Compound & Case & Method & Remark & s contribution to the local spin moment in the PAW sphere [electrons] & p-electron spin moment of the atom within its PAW sphere [electrons] \\
\hline
low-density amorphous InGaZnO$_{4}$ (5.53 g/cm³) & O atom (neighbours Zn at 1.88 Å (which has 4 O), In at 2.06 Å (5 O), In at 2.13 Å (6 O); 3.4 Å from the defect) at an O vacancy (charge +1; the missing O was bonded to 2 In and 1 Ga; nearest metals Ga at 1.3 Å, In at 1.9 Å, In at 2.7 Å, Ga at 3.3 Å and Zn at 3.6 Å) & HSE06 on r²SCAN geometries & a learned potential made the glass; this form is never the stable one in HSE06 & 0.004 & 0.050 \\